First-principles data

formula  case  method  remark  result
Si(111), H-capped at every top Si atom, with Br in place of 5.2 H per nm²  surface area of 1.15 nm² per cell  HSE06//r²SCAN+rVV10  r2SCAN+rVV10 missed its lab check on level shifts  vacuum-level shift ΔE_vac from the unmodified surface, with the slab-interior potential as reference 0.75 eV
La_Hf in the Ti3AlC(001)/m-HfO2(001)/Ti3AlC(001) stack  z = 2.8 Å from the electrode's outer plane, interface 1, 6 O coordination, 7.5×10¹³ cm⁻²  r2SCAN  one site in one model; far spins add noise; not checked against measurements  E_form at the electrode E_F vs. dhcp La and hcp Hf -0.57 eV
Si3Ge (P-4m2) with Ga on 6.25% of the Ge sites (7.5×10²⁰ cm⁻³)  ordered alloy, periodic array of neutral dopants, at the undoped r2SCAN lattice, no spin-orbit coupling  LAK on r²SCAN geometries  not checked against measurements  change in VBM energy due to doping, with the host atom cores as reference 0.114 eV; retained spectral weight at the valence band maximum (VBM) 97 %; percentage contribution of gallium to the valence band maximum (VBM) 4.2 %; CBM energy of the doped crystal relative to the pristine CBM, after alignment at the host cores 0.071 eV; retained spectral weight at the conduction band minimum (CBM) 98 %; Ga contribution to the conduction band minimum 1.8 %
Ti–O bond cleavage in TiF3-OTi(OH)3 (a cluster model of TiO2) by HF in aqueous solution  microsolvated by 3 extra waters, 1 mol/L etchant, metal binds the entering ligand first  ωB97M-V/C-PCM//B3LYP-D4  this method missed its lab check; rough, as its top isn't a saddle; the metal has fewer neighbors than in many solids, so may react far more easily than its film; the metal may hold too few waters; ωB97M-V's barriers on metals are below measured ones; forms with a further bridge, which can be much lower, were left out  largest free energy barrier at 25 °C measured from the reactants or any preceding minimum 71.2 kJ mol⁻¹; lg(k/s⁻¹) per bond from Eyring theory at 25 °C and c(etchant) = 1 mol/L 0.3
ClF3 on 2×1-reconstructed Si0.5Ge0.5(100) with both atoms of each dimer capped by one H  coverage 0.82 per nm², reacted: split into Cl (on Si) and 3 × F (on Si), 3 Cl-F bonds opened  ωB97M-V//r²SCAN+rVV10  not checked against measurements; one random arrangement of the alloy; other products may be lower  energy change on reactive adsorption of the gas-phase molecule (negative if exothermic) -10.65 eV
gas-phase reaction InH2(iBu) → InH + isobutane  -  ωB97M(2)//PBE0-D3(BJ)  not checked against measurements  single-step enthalpy barrier at 298 K 219.0 kJ mol⁻¹
clean AlN(11-20)  reaction Mg(C5H5)2(g) → MgC5H5* + C5H5* (dissociative adsorption; MgC5H5 goes to the N atom and C5H5 to the Al atom) at two top atoms that surface each other across a trough (bare Al and bare N), 1.07 nm² cell  ωB97M-V//r²SCAN+rVV10  not checked against measurements; crowded by its periodic images  E_ads before reaction (negative = bound) -2.03 eV
gas-phase reaction AuMe3(NH3) → AuMe3 + NH3  -  ωB97M-V//PBE0-D3(BJ)  this method missed its lab check  enthalpy of bond dissociation at 298 K 112.5 kJ mol⁻¹; ΔG (298 K, 1 bar) 68 kJ mol⁻¹; ΔG (500 K, 1 bar) 38 kJ mol⁻¹; ΔG (700 K, 1 bar) 9 kJ mol⁻¹
an O vacancy near the interface of amorphous Al2O3 on amorphous In3GaZn2O8  2.1 Å into the amorphous Al2O3 from interface 2, at a site bonded to 2 Al  HSE06  one site in one model  net spin magnetic moment in charge state +1 1 μ_B; shortest Al-Al distance across the vacancy in charge state +1 3.26 Å; highest Hirshfeld atomic spin density, on Al, q = +1 0.34 μ_B
am-InGaZnO4  O atom (neighbours Ga at 1.85 Å (which has 4 O), Ga at 1.85 Å (4 O), In at 2.21 Å (5 O); 3.04 Å from the defect) at an O vacancy (charge +1; the missing O was bonded to 1 In and 3 Zn; nearest metals Zn at 1.9 Å, Zn at 2.1 Å, In at 2.1 Å, Zn at 2.5 Å and Ga at 3.3 Å)  r2SCAN  a learned potential made the glass; it may ionize in a larger cell; this form is never the stable one in HSE06  l = 0 component of the spin population in the atom's PAW augmentation sphere 0.004 electrons; p contribution to the atom's net spin in its projector augmented-wave (PAW) sphere 0.033 electrons
aqueous half-reaction [RuF5(H2O)]⁻ + e⁻ ⇌ [RuF5(H2O)]²⁻  -  r²SCAN-D4/SMD//B3LYP-D4 with no outer waters and a literature proton hydration energy  the same calculation in ωB97M-V/SMD missed its lab check; the method's mean absolute error on like measurements is 0.26 V  standard reduction potential on the SHE scale -0.51 V
gaseous Ni(CO)(PMe3)  name: carbonyl(trimethylphosphine)nickel  PBE0-D3(BJ)//ωB97X-D3(BJ)  not checked against measurements; the double hybrid and the other functionals disagree  vertical ionization energy 6.23 eV; AIE 6.02 eV